First-principles data

formula & symmetry & case & theory & remark & result \\
\hline
L12 TiPd3 & Pm-3m & Na substituting for Ti, 25% Na & TPSS & doubtful: the average over energy may be far from the value at the Fermi level itself, and can even change the other way & mean density of states in a window of roughly ±0.4 eV centred on E_F 0.674 states/eV per atom \\
As4 Cu1 Zr2 & #115 & - & MS-PBEl & - & mean density of states in a window of roughly ±0.4 eV centred on E_F 0.258 states/eV per atom \\
Nb1 Zr2 & - & (100)-cut slab, about 8 Å thick, with Ta for the outermost Nb & r2SCAN meta-GGA & - & calculated E_gap 0.0 eV \\
LaCuSTe & P21/c & - & HSE06 hybrid DFT & - & formation energy per atom -1.5 eV atom⁻¹ \\
Mo2 Nb1 V1 & #225 & - & DFT (PBEsol) & - & lowest optical-branch frequency at the BZ center (negative for an imaginary mode) 206.8 cm⁻¹ \\
MoNiCuAl & P4mm & - & TPSS & - & mean density of states in a window of roughly ±0.4 eV centred on E_F 0.558 states/eV per atom \\
C1 Ge1 Si7 Sn1 & #8 & - & MACE-MPA-0 (machine-learned potential) & - & Hill-averaged shear modulus G_H 34.32 GPa; Young's modulus E in the Hill approximation 88.50 GPa; highest zone-center phonon frequency of the computed cell 546.3 cm⁻¹; excess enthalpy over a mechanical mixture of Cm SnSi₈C and Cm SnGe₈C -9.644 meV per atom; isotropic Poisson ratio (VRH) 0.289; H_V (empirical estimate) 5.182 GPa \\
S1 Sn1 Y2 & #141 & - & r2SCAN+D3(BJ) & - & V/N 26 Å³/atom \\
(100)-oriented Ba1 Ga1 surface & #139 & 14.6 Å film & DFT-LDA & - & mean density of states in a window of roughly ±0.2 eV centred on E_F 0.837 states/eV per atom \\
(100)-oriented Pt2 Sn1 Y2 surface & #127 & 3.8 Å film & HISS+SOC & - & work function 3.4 eV \\
At4 Ta1 & #12 & I dopant on an At site (site 3 of 3), 1 in 24 & TM & - & calculated maximum gap around the Fermi energy 0.252 eV; calculated E_gap (HOMO-LUMO) 0.252 eV \\
AgBiTe2 & R-3m & Sb substituting for Te, 1 in 14 & DFT (PBEsol) & - & mean density of states in a window of roughly ±0.4 eV centred on E_F 0.300 states/eV per atom \\